1. RuCo4AlSi4 (space group Amm2): PBEsol+DMFT largest long-lived d-shell local moment in the paramagnetic state 0.322 Bohr magnetons, largest unscreened (instantaneous) d-shell local moment 1.381 Bohr magnetons, quasiparticle mass enhancement 1.490
2. HfFeCoGa (space group F-43m): r²SCAN+rVV10+SOC near-Fermi-level density of states (DOS, window half-width ≈ 0.4 eV) 0.286 states/eV per atom
3. TiSnS2Se2 (space group P-3m1): HSE06+D3(BJ) theoretical maximum bandgap in the neighbourhood of the Fermi energy 0.644 eV, theoretical HOMO-LUMO gap 0.644 eV
4. intermetallic Ca2IrRhGa (space group C2, no. 5): PET-MAD-S 1.6 (machine-learned potential) Hill-averaged shear modulus G_H 40.09 GPa, Young's modulus (Voigt–Reuss–Hill average) 104.5 GPa, ν_VRH 0.303, polycrystalline longitudinal sound velocity 4.420 km s⁻¹, transverse wave speed c_T in a polycrystalline solid 2.350 km s⁻¹, Debye temperature from elastic constants 286.3 K
5. La6GeAs3S2 (space group P-1, no. 2): r²SCAN near-Fermi-level density of states (DOS, window half-width ≈ 0.4 eV) 0.258 states/eV per atom
6. MgAg2SiS4 (space group I-42m): MS0 directional harmonic mean hole mass ⟨1/m_h*⟩⁻¹ 1.208 mₑ
7. LaH2I (space group R-3m), sheet, 2 layers: r²SCAN+D3(BJ) VBM depth below vacuum 6.3 eV
8. Nb3S4 (space group P-3m1), Sb substituting for Nb (site 1 of 2), 1 in 12: r²SCAN+D3(BJ) lattice constant a 3.312 Å, c-axis length 12.82 Å, ⟨d⟩ from the doped site to its 6 NNs 2.700 Å, relative variation of the volume per atom 2.849 %